low-density SiO2 glass, reaction Si-O + H2 → Si-H + H-O of one molecule with one Si-O bond, mean of representative bonds, n = 3 by r2SCAN on r2SCAN+rVV10 geometries (remark: barely checked against measurements; the glass is a bond-switching model; probably about 0.2 eV too low, to judge by coupled cluster on molecules; at some sites the attacked bond doesn't fully break) -> transition-state energy (relative to the free gas and the empty glass) 2.65 eV, activation barrier (from the molecule's lowest state beside the bond) 2.64 eV
zinc blende CdS (F-43m), Ir_Cd center by HSE06 hybrid DFT -> lowest stable charge 0.00 e
interstitial Ti impurity in hydrogenated silicon carbonitride dielectric (amorphous SiCN:H, [H] = 39 at.%), averaged over cells with only the lowest-energy site of each counted by r2SCAN+rVV10 on r2SCAN geometries (remark: not checked against measurements; the glass is a bond-switching model; inside a band) -> transition level above valence band (+3/+2) -0.47 eV
dissociation of adsorbed SiHCl3 into adsorbed SiHCl2 and Cl on PF3-precovered Co/Si-terminated CoSi(100) (4.3 PF3/nm²), 1.17 nm² surface supercell by harmonic transition-state theory on rev-vdW-DF2 (remark: this method missed its lab check on clean surfaces' barriers; an adsorbed state may be short-lived; the saddle has no imaginary mode on a rigid slab; an earlier saddle may be higher) -> log10 of the forward rate constant in s⁻¹ (200 °C) -3.1, log10 of the forward rate constant in s⁻¹ (300 °C) -0.6, log10 of the forward rate constant in s⁻¹ (400 °C) 1.1
gas-phase reaction In(CF3)Cl2 → InCl2 + CF3 by a collision-limit estimate on ωB97M-V//PBE0-D3(BJ) (remark: not checked against measurements) -> log10 of an upper bound on the high-pressure rate constant in s⁻¹ (200 °C) -7.2, log10 of an upper bound on the high-pressure rate constant in s⁻¹ (300 °C) -2.7, log10 of an upper bound on the high-pressure rate constant in s⁻¹ (400 °C) 0.5
gas-phase ion-pair formation e⁻ + V(NMe2)4 → V(NMe2)3⁻ + NMe2⁺ (rearranged) + e⁻ by B2GP-PLYP-D3(BJ)//ωB97X-D3(BJ) (remark: not checked against measurements) -> thermochemical threshold energy at 0 K 8.60 eV
monoclinic HfO2, space group P21/c, doped with lutetium (6.25% of cation sites) and containing 1.56% compensating oxygen vacancies, epitaxial constraint: polar phase (111), biaxial strain 0%, orientation of lowest energy for this phase, 1 SQS, Hf30Lu2O63 by r2SCAN meta-GGA (remark: not checked against measurements; the monoclinic phase is strongly distorted) -> theoretical band gap (counting any defect levels) 4.19 eV
AlH3Cl(ads) on Ni2Al3(10-11) with Al termination by rev-vdW-DF2 -> net Bader charge on the adsorbate -1.29 e, work function change on adsorption (one adsorbate per 1.21 nm²) 0.70 eV, highest harmonic wavenumber of the adsorbate 1524 cm-1
non-crystalline In-Zn oxide of metal composition In:Zn = 1:5, O atom (neighbours In at 2.01 Å (which has 4 O), Zn at 2.01 Å (4 O), Zn at 2.12 Å (4 O), Zn at 2.27 Å (4 O); 2.29 Å from the defect) at an O vacancy (charge 0; the missing O was bonded to 1 In and 3 Zn; nearest metals Zn at 1.7 Å, Zn at 1.9 Å, Zn at 2.0 Å, In at 2.6 Å and Zn at 3.1 Å) by LAK with a full core hole on r2SCAN geometries (remark: such values missed their lab check; a learned potential made the glass; it may ionize in a larger cell) -> shift of the onset of the O K-edge absorption (relative to the same atom without the defect) -0.83 eV, shift of the centroid of the O K-edge absorption (relative to the same atom without the defect) -0.54 eV
amorphous phase of In-Ga-Zn-O with 1:2:1 cation stoichiometry, Ga atom (with a share of the trapped electrons; neighbours O at 1.84, 1.85 and 2.04 Å; nearest metal In at 2.71 Å; 2.52 Å from the defect) at interstitial H (charge -1; as a hydroxyl; nearest metals Ga at 2.4 Å, Ga at 2.5 Å, In at 3.1 Å, Ga at 3.3 Å and Ga at 3.3 Å) by LAK ΔSCF on r2SCAN geometries (remark: not checked against measurements; a learned potential made the glass; metals trap two of the electrons, and in HSE06 such forms are almost never as stable as charge +1; includes a lasting rearrangement of the glass; without the cell's charged background, about 0.2 eV higher per unit of positive charge) -> core-level Ga 2p binding-energy shift (relative to its element's mean in the defect-free film) -0.50 eV
reaction Si2H6* → 2 SiH3* on Si-terminated CoSi2(111) precovered with 1.3 iPr-amd per nm², 1.49 nm² cell, iPr-amd: N,N'-diisopropylacetamidinate by rev-vdW-DF2 (remark: not checked against measurements) -> reaction energy (each species adsorbed separately) -1.23 eV
vapor-phase exchange reaction [Ir(acac)(cod)] + BCl3 → [Ir(cod)Cl] + BCl2OC(CH3)(CHC(CH3)(O)), acac: acetylacetonate, cod: 1,5-cyclooctadiene by transition-state theory with Eckart tunneling on ωB97M-V//ωB97X-D3(BJ) (remark: not checked against measurements; overstated, as the saddle lies below the reactants) -> log10 of the rate constant in cm³ molecule⁻¹ s⁻¹ (100 °C, high-pressure limit) -14.7, log10 of the rate constant in cm³ molecule⁻¹ s⁻¹ (200 °C, high-pressure limit) -14.9, log10 of the rate constant in cm³ molecule⁻¹ s⁻¹ (300 °C, high-pressure limit) -14.9, log10 of the rate constant in cm³ molecule⁻¹ s⁻¹ (400 °C, high-pressure limit) -15.0